DFT results

Within rev-vdW-DF2, MoO₂(CH₃)I* → MoO₂I* + CH₃* on Mo(321) (remark: this method puts whole depositions too far uphill) is found to have a ΔrE for separately adsorbed species of -0.26 eV.
Within optB88-vdW//rev-vdW-DF2, the reaction CH3CH2OH* + O* → CH3CH2O* + OH* on Ru(0001) (remark: not checked against measurements) is found to have a ΔrE for separately adsorbed species of -0.01 eV.